| crystal | symmetry | case | functional | remark | E_seg per In atom (bulk → relaxed cleavage surface, negative values weaken cohesion) [eV] | change in relaxed work of separation ΔW_sep/W_sep,0 relative to the pure crystal [%] |
|---|---|---|---|---|---|---|
| Mo | Im-3m | cleavage through a sheet of In on Mo sites in the (100) plane, 2.52 In per nm² or 1 per 4 primitive cells of the plane, neutral cell, cut between atomic planes 1.58 Å apart | r2SCAN | this method missed its lab check; r2SCAN probably overstates the clean faces' magnetism | -2.95 | -17.5 |